Computed values

Formula & Case & Method & Remark & Result \\
\hline
InSb (F-43m) with Se on 3.12% of the Sb sites (4.5×10²⁰ cm⁻³) & periodic array of neutral dopants, at the undoped r2SCAN+rVV10 lattice, no spin-orbit coupling & r2SCAN meta-GGA & the same calculation in HSE06 missed its lab check & Burstein–Moss shift of the undoped host at the same electron concentration in the rigid-band approximation 1.016 eV; optical effective mass of the undoped host in the rigid-band approximation at the same electron concentration 0.181 m₀; unscreened free-carrier plasma energy from rigid filling of the undoped host's conduction bands to the same electron concentration 1.86 eV \\
GaSb:Mg (F-43m, [Mg] = 1.1×10²¹ cm⁻³, 6.25% of the Ga sublattice) & periodic array of neutral dopants, at the undoped r2SCAN+rVV10 lattice, no spin-orbit coupling & HSE06 on r²SCAN geometries & this method missed its lab check & optical bandgap increase with E$_{F}$ lowered rigidly in the undoped host bands to give the same hole count 0.694 eV; rigid-band optical mass of the undoped host at the same hole density 0.349 m₀; bare plasma energy for the same number of holes in the rigid bands of the undoped host 2.08 eV \\